{"compound": "Mg2LaSc3Zr2O2", "space_group": "Fmmm, #69", "method": "DFT (PBEsol)", "density of states within about 0.4 eV of the Fermi energy [states/eV per atom]": 0.648, "G_H [GPa]": 55.64, "aggregate Young's modulus Y (VRH) [GPa]": 139.2, "largest normal-mode wavenumber at the simulation cell's Brillouin-zone center [cm-1]": 460.3, "ν_VRH": 0.251, "longitudinal wave speed c_L in a polycrystal [km s⁻¹]": 5.921}
{"compound": "TiSn3S6Te2", "space_group": "P3m1, #156", "method": "HSE06+D3(BJ)", "density of states within about 0.4 eV of the Fermi energy [states/eV per atom]": 0.145}
{"compound": "Mg6Ga3Si2Ge", "space_group": "C2, #5", "system": "under biaxial strain of -1.6% in the (001) plane", "method": "HISS", "density of states within about 0.4 eV of the Fermi energy [states/eV per atom]": 0.150, "strain energy per atom [meV atom⁻¹]": 4.848, "half-trace of the in-plane stress tensor (compression negative) [GPa]": -2.564}
{"compound": "Sm6Zn2CuAl3", "space_group": "Cmmm, #65", "method": "hybrid DFT (HSE06)", "density of states within about 0.4 eV of the Fermi energy [states/eV per atom]": 0.966, "spin polarisation near the Fermi level [%]": 47.86, "largest on-site spin moment [μ_B]": 5.506}